Simulation summary

the reaction H2O* → OH* + H* on Rh(211) precovered with 5.6 Cl per nm², 1.07 nm² cell; r2SCAN+rVV10//rev-vdW-DF2 (remark: not checked against measurements; the slab's lower magnetic state isn't used); reaction energy (each species adsorbed separately): 0.43 eV
CH$_3$CCH + O → CH$_2$CCH + OH reaction with all species adsorbed on Ir(100); RPBE//rev-vdW-DF2 (remark: not checked against measurements); reaction energy (each species adsorbed separately): -0.06 eV